Calculations on a surface Zn atom (bonded to 3 O, and to Cl of the adsorbate; 1.7 Å below the adsorbate-free surface's top heavy atom) beside reacted SiH2Cl2 (split into ClH2Si (on O and Zn) and Cl (on Ga)) on bare amorphous InGaZnO$_{4}$ substrate (at a coverage of 0.86/nm²) with r2SCAN ΔSCF on r2SCAN+rVV10 geometries (remark: its lab check passed, but had no case like this; one small patch, and a learned potential made the glass; other products may be lower) yield a Zn 2p3/2 CLS relative to the substrate component of 0.51 eV, a ΔBE_initial(Zn 2p3/2) vs. substrate peak of 0.42 eV and a final-state component of the Zn 2p3/2 CLS (referenced to the substrate line) of 0.09 eV. Calculations on a surface Zn atom (bonded to 3 O; 1.6 Å below the adsorbate-free surface's top heavy atom; one of 2 alike) beside intact adsorbed aniline on hydroxylated wurtzite ZnO(0001), with 5.6 bridging OH per nm² (coverage 0.92 per nm²) with PBEsol ΔSCF on r2SCAN+rVV10 geometries (remark: the slab has an unscreened polarization field; the slab's own field lowers the top's lines by roughly 0.2 eV against the substrate's; a bond of the surface opens) yield a Zn 2p3/2 CLS relative to the substrate component of 0.64 eV.